DFT results

Calculations on AgAsSe in No. 164 with r²SCAN+D3(BJ) yield a mean density of states in a window of roughly ±0.2 eV centred on EF of 0.377 states/eV per atom. Calculations on VCoGa2 in P4/mmm with DFT (PBEsol) yield a lowest optical phonon frequency at Γ (imaginary shown as negative) of 159.7 1/cm.